{"compound": "monoclinic ScHf2TaC4", "space_group": "P2/m, no. 10", "system": "neutral point defect Sc_{Ta}, 32-atom host supercell, chemical potentials taken from the elemental phases", "method": "DFT-HSE06", "remark": "doubtful: it includes the strain energy of another functional's geometry", "formation energy E_f [eV]": 1.7}
{"compound": "rhombohedral Y3AlO6", "space_group": "R-3, no. 148", "system": "neutral point defect v_{Al} (site 1 of 2), 40-atom host supercell, chemical potentials taken from the elemental phases", "method": "DFT-HSE06", "remark": "doubtful: it includes the strain energy of another functional's geometry", "formation energy E_f [eV]": 14.6}
{"compound": "tetragonal Rh3Cu", "space_group": "I4/mmm, no. 139", "system": "neutral point defect v_{Cu}, copper-rich, 32 atoms/cell", "method": "MACE-MPA-0 (machine-learned potential)", "formation energy E_f [eV]": 1.4}
{"compound": "MgCu5", "space_group": "F-43m", "system": "neutral Cu vacancy (6-fold site), 48-atom cell, Cu-rich", "method": "DFT (LDA)", "remark": "doubtful: it includes the strain energy of another functional's geometry", "formation energy E_f [eV]": 1.1}
{"compound": "tetragonal YAu2GaAl", "space_group": "P4/nmm, no. 129", "system": "neutral point defect v_{Ga}, 30-atom host supercell, chemical potentials taken from the elemental phases", "method": "r²SCAN-L", "remark": "doubtful: it includes the strain energy of another functional's geometry", "formation energy E_f [eV]": 1.1}
{"compound": "Sn5STe4", "space_group": "C2/m", "system": "neutral Sn vacancy (site 3 of 3), 30-atom cell, from the pure elements", "method": "DFT-r2SCAN", "remark": "doubtful: the cells may differ in a second way, such as a distortion that only some of them made, so their differences needn't come from the stated change", "formation energy E_f [eV]": 0.3}
{"compound": "rhombohedral InGaAs2", "space_group": "R3, no. 146", "system": "neutral point defect v_{In} (site 2 of 2), 32-atom host supercell, chemical potentials taken from the elemental phases", "method": "DFT-PBEsol", "formation energy E_f [eV]": 1.7}
{"compound": "monoclinic Ca6ZnAl", "space_group": "C2/m, no. 12", "system": "neutral point defect v_{Ca} (12-fold site), 32-atom host supercell, chemical potentials taken from the elemental phases", "method": "DFT-HSE06", "remark": "doubtful: it includes the strain energy of another functional's geometry", "formation energy E_f [eV]": 1.1}
{"compound": "Si5C", "space_group": "P2/m", "system": "neutral Si interstitial, 24-atom cell, C-rich", "method": "WC", "remark": "doubtful: it includes the strain energy of another functional's geometry", "formation energy E_f [eV]": 1.6}
{"compound": "MnPd12Au3", "space_group": "P4/mmm", "system": "neutral Au vacancy (site 2 of 2), 32-atom cell, from the pure elements", "method": "OFR2", "remark": "doubtful: it includes the strain energy of another functional's geometry", "formation energy E_f [eV]": 1.7}
{"compound": "tetragonal PdCuIn4", "space_group": "I422, no. 97", "system": "neutral point defect v_{Cu}, 24-atom host supercell, chemical potentials taken from the elemental phases", "method": "mBEEF", "remark": "doubtful: it includes the strain energy of another functional's geometry", "formation energy E_f [eV]": 0.5}
{"compound": "Hf4Zr2C3N3", "space_group": "Pmm2", "system": "neutral N vacancy (site 2 of 3), 24-atom cell, from the pure elements", "method": "DFT-HSE06", "remark": "doubtful: it includes the strain energy of another functional's geometry", "formation energy E_f [eV]": 3.3}
{"compound": "orthorhombic SrCa2WN4", "space_group": "Pmn21, no. 31", "system": "neutral point defect v_{N} (site 1 of 3), 32-atom host supercell, chemical potentials taken from the elemental phases", "method": "DFT-HSE06", "remark": "doubtful: it includes the strain energy of another functional's geometry", "formation energy E_f [eV]": 3.4}
{"compound": "TiTa3W2N6", "space_group": "P3m1", "system": "neutral W vacancy (site 1 of 2), 48-atom cell, from the pure elements", "method": "r²SCAN+rVV10", "remark": "doubtful: it includes the strain energy of another functional's geometry", "formation energy E_f [eV]": -1.7}
{"compound": "TiZr2TaSe8", "space_group": "C2/m", "system": "neutral Se vacancy (site 3 of 4), 24-atom cell, from the pure elements", "method": "HSE06+D3(BJ)", "remark": "doubtful: it includes the strain energy of another functional's geometry", "formation energy E_f [eV]": 2.8}
{"compound": "tetragonal Hf2TiZrO8", "space_group": "I-4, no. 82", "system": "neutral point defect Hf_{Zr}, 48-atom host supercell, chemical potentials taken from the elemental phases", "method": "r²SCAN+D3(BJ)-ATM", "remark": "doubtful: it includes the strain energy of another functional's geometry", "formation energy E_f [eV]": -0.1}